Computed values

r2SCAN predicts that YAg2GaS4 (space group P1, no. 1) has a K/μ of 2.86, a longitudinal wave velocity of 3.90 km/s, a shear-wave speed c_s of 1.91 km/s, a Debye velocity of 2.14 km/s, a characteristic Debye temperature Θ of 226 K and a lower limit of lattice thermal conductivity of 0.54 W m-1 K-1.